Simulation summary

Task: estimate the LDA result for a neutral germanium monovacancy (V_Ge) (next to 3 Ge and 1 Zn) in rhombohedral ZnGe₂SiTe₂ (space group R3m) (calculated in a cell of 24 atoms).
Answer: average DOS within approximately ±0.4 eV of the Fermi level 0.346 states/eV per atom

Q: What does LAK give for Sn substituting for Ti in TiZrCN (space group R3m) (14.3% Sn)?
A: The average DOS within approximately ±0.4 eV of the Fermi level is 0.280 states/eV per atom.

Q: What does PBE give for a neutral carbon monovacancy (V_C) in rhombohedral Zr₃CN (space group R32) (calculated in a cell of 30 atoms)?
A: The average DOS within approximately ±0.4 eV of the Fermi level is 0.613 states/eV per atom.

Q: What does r2SCAN give for orthorhombic TaRe (space group Cmmm)?
A: The average DOS within approximately ±0.4 eV of the Fermi level is 0.503 states/eV per atom.

Task: estimate the PBE result for Bi substituting for Pb in A15 Nb3Pb (space group Pm-3n) (1 in 8) (remark: doubtful).
Answer: average DOS within approximately ±0.4 eV of the Fermi level 0.996 states/eV per atom

Task: estimate the PBEsol result for Ag4BC3 (space group P-6m2).
Answer: average DOS within approximately ±0.4 eV of the Fermi level 0.248 states/eV per atom

Q: What does PBEsol give for an iron-for-cobalt substitution (Fe_Co) (site 3 of 3) in tetragonal MnCo₄Ni₃ (space group P4̄m2) (doped with 12.5% iron)?
A: The average DOS within approximately ±0.4 eV of the Fermi level is 1.151 states/eV per atom, the degree of spin polarisation around E_F is -23.83 %, the net spin magnetisation per cell is 22.85 μ_B and the largest local magnetic moment (spin contribution) is 2.950 μ_B.

Q: What does PBE give for In2BAlSb4 (space group P1)?
A: The average DOS within approximately ±0.4 eV of the Fermi level is 0.099 states/eV per atom.